amorphous SiO2 with 2.1 OSiMe3 and 2.1 OH per nm², etch step (*O)3Si(OSi(CH3)3) + H2O(g) → (*O)2Si(OH)(OSi(CH3)3) + *OH (H2O breaking the Si-O back bond), at the Si that starts bonded to O at 1.59, O at 1.61, O at 1.65 and O at 1.65 Å, whose 1.65 Å bond breaks, 1.45 nm² cell by transition-state theory on r2SCAN+rVV10 (remark: this method missed its lab check on barriers; one patch of a glass that a learned potential made; one site of one small amorphous model) => log10 of the rate of crossing the barrier in s⁻¹ (from the gas at 1 Torr, per free site, 25 °C) -12.3, log10 of the rate of crossing the barrier in s⁻¹ (from the gas at 1 Torr, per free site, 250 °C) -6.4, log10 of the rate of crossing the barrier in s⁻¹ (from the gas at 1 Torr, per free site, 600 °C) -3.2, log10 of the rate constant of crossing the barrier in s⁻¹ (from the adsorbed state, 25 °C) -7.9, log10 of the rate constant of crossing the barrier in s⁻¹ (from the adsorbed state, 250 °C) 0.2, log10 of the rate constant of crossing the barrier in s⁻¹ (from the adsorbed state, 600 °C) 4.3